First-principles data

1. AlN6Sc5 (P-6m2): r2SCAN+rVV10 bulk modulus 178 GPa
2. Co4GeHgMn2 (R-3m): SevenNet-l3i5 (machine-learned potential) bulk modulus 189 GPa
3. Au: EAM (force field) bulk modulus 167 GPa [experimental value: bulk modulus 166 GPa (approximate)]
4. Hf3ZrN2 (Amm2): PET-OMat-S (machine-learned potential) bulk modulus 183 GPa
5. HfPtSi2 (Pmn2_1): PET-MAD-S 1.6 (machine-learned potential) bulk modulus 160 GPa
6. Cd3SeTe2 (P3m1): DFT (PBE) bulk modulus 38 GPa
7. GaN: DFT (PBE) bulk modulus 171 GPa [experimental value: bulk modulus 188 GPa (hexagonal)]
8. cubic perovskite BaCrO3: DFT-LDA (remark: not the ground state) bulk modulus 185 GPa
9. As2Ga4PSb (I-42m): GFN1-xTB (tight binding) bulk modulus 60 GPa
10. Co6InN2Sc (P4/mmm): PET-OMat-S (machine-learned potential) bulk modulus 172 GPa
11. Al2CuInO4 (P-6m2): DFT (PBE) bulk modulus 154 GPa
12. AgCl2Li (I4_1/amd): PET-MAD-S 1.6 (machine-learned potential) bulk modulus 41 GPa
13. ClF2Na3 (C2/c): DFT (PBEsol) bulk modulus 25 GPa
14. C2NbSi (P3m1): PET-MAD-S 1.6 (machine-learned potential) bulk modulus 198 GPa
15. Co2Fe2Pd3 (I4mm): EAM (force field) bulk modulus 179 GPa
16. AlMnRhTa (F-43m), on the lattice of TaMnCoAl: PET-OMat-S (machine-learned potential) bulk modulus 294 GPa